PBEsol gives the HfAuCuZn(110) surface (No. 216) (8.9 Å thick film) a work function of 4.47 eV.